Calculated properties

Al on Hf's site near the interface of amorphous HfO2 on amorphous InGaZn4O7 (1.0 Å into the amorphous HfO2 from interface 1, at a site bonded to 5 O) was studied in HSE (remark: one site in one model; involves a charge at which the stack's own anions bond to each other; not converged with the cell's size; this method missed its lab check; includes rebonding), where its mass-weighted displacement ΔQ between charge states +1 and -1 equals 19.4 amu^½ Å.
Within r²SCAN, an O atom (bonded to 2 Ga and 1 Zn; 3.39 Å from the defect) at an O vacancy (charge 0; the missing O was bonded to 1 Ga and 2 Zn; nearest metals Ga at 1.5 Å, Zn at 1.6 Å, Zn at 2.5 Å, Ga at 3.2 Å and Ga at 3.5 Å) in amorphous gallium zinc oxide with an atomic Ga:Zn ratio of 5:1 (remark: not checked against measurements; a learned potential made the glass; with the core hole its sign may differ) is found to have an initial-state O 1s core-level binding energy shift relative to the O average in the defect-free film of -0.30 eV and an O 1s BE shift (initial state only, same atom, defective minus pristine) of 0.06 eV.
the third transition state (TS3) on the pathway in which OH⁻ attacks SiF₃-OSi(OH)₃ (a cluster representing SiO₂) in water and cleaves its Si–O bond (2 further explicit waters, etchant at 1 mol/L, associative path; at this point: Si-O breaks and 2 H transfers) was studied in B3LYP-D4/C-PCM, where its internuclear distance of the scissile Si–O bond to the leaving group equals 1.876 Å and its magnitude of the imaginary frequency ν‡ equals 586 cm^-1.
CH₃CH(CH₃)OH* → CH₃CH(CH₂)OH* + H* on Ir(111) at an hfac precoverage of 1.9 nm⁻² (1.61 nm² cell, hfac: hexafluoroacetylacetonate) was studied in optB88-vdW//rev-vdW-DF2 (remark: the same calculation in rev-vdW-DF2 missed its lab check on clean surfaces' barriers; the clean surface's cell may differ in width), where its transition-state destabilization relative to the clean surface, both energies referenced to the gas (positive = less stable) equals -0.26 eV.
Within r²SCAN ΔSCF, the metal atom (of those within 4 Å) whose 1s level changes most at interstitial H (charge +1) in amorphous mixed oxide of indium, gallium and zinc in the atomic proportions 4:1:1 (remark: not checked against measurements; a learned potential made the glass; without the cell's charged background, about 0.2 eV higher per unit of positive charge; some sites include a lasting rearrangement of the glass) is found to have a mean Zn 2p core-level binding-energy shift over 4 Zn sites (relative to the Zn mean in the defect-free film) of -0.01 eV, a lowest Zn 2p binding energy shift among 4 Zn sites with respect to the Zn average in the defect-free film of -0.47 eV and a XPS binding-energy shift of Zn 2p from the zinc average in the defect-free film (highest value among 4 sites where the probed atom is Zn) of 0.36 eV.
Al on Zr's site (2.4 Å into the monoclinic ZrO2(010) from the electrode's outer plane; nearest its centre are Al at 0.0 Å, O at 1.8 Å and O at 1.9 Å) in a stack of monoclinic ZrO2(010) between TiN(001) electrodes was studied in PBEsol on r²SCAN geometries (remark: atoms' shifts narrowly missed their lab check; one small model of the interface; the stack has a lower, rebuilt form; includes a wider rearrangement of the stack; the stack's own moments are left out), where its defect-induced initial-state Ti 2p binding-energy shift averaged over 2 atoms 3.1 Å from the defect center equals -0.03 eV, its initial-state contribution to the defect-induced Zr 3d binding-energy shift of an atom 3.1 Å from the defect's center equals -0.05 eV, its initial-state Ti 2p core-level shift (CLS) in binding energy due to the defect for a single atom at 3.2 Å from its centre (lower in value of 2 inequivalent sites there) equals -0.01 eV, its defect-induced ΔEB(Ti 2p) (initial state, one atom 3.2 Å from the defect center, higher of 2 distinct values there) equals 0.10 eV, its initial-state contribution to the defect-induced O 1s binding-energy shift of an atom 3.4 Å from the defect's center equals -0.07 eV and its initial-state contribution to the defect-induced Zr 3d binding-energy shift of an atom 3.6 Å from the defect's center equals 0.10 eV.
gaseous PdF(acac) (name: (acetylacetonato)fluoropalladium) was studied in binary-encounter-Bethe (BEB) theory on G0W0 levels//ωB97X-D3(BJ) (remark: not checked against measurements), where its Maxwell-averaged electron ionisation rate coefficient ⟨σv⟩ at Te = 2 eV equals 4.8e-16 m³/s, its Maxwell-averaged electron ionisation rate coefficient ⟨σv⟩ at Te = 3 eV equals 3.9e-15 m³/s, its Maxwell-averaged electron ionisation rate coefficient ⟨σv⟩ at Te = 5 eV equals 2.6e-14 m³/s and its Maxwell-averaged electron ionisation rate coefficient ⟨σv⟩ at Te = 10 eV equals 1.4e-13 m³/s.
An In atom (bonded to 5 O; 3.18 Å from the defect) at interstitial H (charge -1; as a hydroxyl; nearest metals In at 2.5 Å, In at 2.7 Å, In at 2.8 Å, In at 2.8 Å and In at 3.1 Å) in amorphous indium zinc oxide with an atomic In:Zn ratio of 1:1 was studied in LAK on r²SCAN geometries (remark: such values missed their lab check, which had only other elements; a learned potential made the glass; it may ionize in a larger cell; metals trap two of the electrons, and in HSE06 such forms are almost never as stable as charge +1), where its ¹¹⁵In quadrupolar coupling constant C_Q equals -75 MHz.
Ni_In substitutional defect at a 90° Shockley partial with P core in cubic InP (indium phosphide) [F4̄3m] (Burgers vector 1/6⟨112⟩, line along ⟨110⟩, glide plane (111), core structure: glide set, with the double-period reconstruction, one defect per 16.7 Å of line) was studied in r²SCAN (remark: this method missed its lab check in Si; includes the potential of a charged line, which depends on the cell), where its defect–dislocation binding energy at EF = EV + 0.49 eV, positive for attraction equals 0.73 eV and its defect–dislocation binding energy at EF = EV + 1.03 eV, positive for attraction equals 0.94 eV.
Within HSE, a Si vacancy near the interface of a HfO₂/SiO₂ stack on Si(001) (1.7 Å into the silicon beneath its SiO₂-covered top (001) surface (interface 1), position bonded to 4 Si) (remark: one site in one model; shallow levels aren't counted; a nearby site is lower; a lower state of another sort isn't counted; the defect moves or rebonds away from this site; includes a wider rearrangement of the stack) is found to have a q(EF = E_VBM), Si of 1 e and a q(EF = EC), Si of -1 e.
the precursor complex in the gas-phase ligand metathesis of WH₂(O)F₂ with AlH₃ giving WH₃(O)F and AlH₂F (S = 0) was studied in r²SCAN-D4//ωB97X-D3(BJ) (remark: not checked against measurements), where its enthalpy at 298 K with respect to the infinitely separated reactants equals -160.1 kJ/mol.
polar orthorhombic (Pca21) Hf0.5Zr0.5O2 with Ag on 6.25% of the cation sites and compensating vacancies on 4.69% of the O sites (stress-free, one quasi-random Hf15Zr15Ag2O61 cell, lowest unconstrained path found for polarization reversal in 32 formula units) was studied in GGA-PBEsol (remark: not checked against measurements; its saddle is one of uniform reversal), where its activation barrier for ferroelectric switching equals 14.2 meV per formula unit.
the fifth transition state in the aqueous cleavage of the Si-N bond of SiF3-NHSiF3 (a cluster model of silicon nitride) by water (helped by H3PO4) (3 further explicit waters, etchant at 1 mol/L, associative path; at this point: Si-O breaks and H transfer) was studied in ωB97M-V/SMD//B3LYP-D4, where its Wiberg bond index of the Si–N bond to the leaving group equals 0.48, its net atomic charge of the silicon centre from intrinsic atomic orbitals equals 2.00 e and its q_IAO(leaving N) equals -1.01 e.
the aqueous oxidation of the Si-H bond of Si(CH3)3-H (a cluster model of hydrogen-rich SiC or SiCO) by H2O2 (3 extra explicit waters, c(etchant) = 1 mol/L, oxidation in one step) was studied in LC-ωPBE-D3(BJ)/SMD//B3LYP-D4 (remark: this method missed its lab check), where its ΔG of the reactant complex vs. separated reactants (25 °C) equals 27.3 kJ/mol, its activation free energy ΔG‡ with respect to the isolated reactants for Si–H/O–O cleavage and Si–O/H–O formation with 4 H transferred at 25 °C equals 186.7 kJ/mol and its ΔGPC relative to isolated reactants (T = 25 °C) equals -420.3 kJ/mol.
Sc_Ga-V_Ga in hexagonal gallium nitride (charge -2, spin 1/2, about C1 symmetry, nucleus: N with 3 Ga at 1.92 to 1.93 Å, with the most spin) was studied in HSE, where its atomic p spin population ρp (PAW sphere) equals 0.544 electrons.
the Σ5 (670)/(9-20)[001] asymmetric tilt grain boundary in fcc Al was studied in PBEsol + Landauer transport (remark: the same calculation in r2SCAN missed its lab check), where its AR equals 0.392 fΩ m², its mean probability of electron backscattering into the (670) grain for incidence from that grain equals 35.3 %, its mean probability of electron backscattering into the (92̄0) grain for incidence from that grain equals 38.4 % and its Landauer conductance per unit cross-sectional area equals 0.9412 ×10¹⁵ S/m².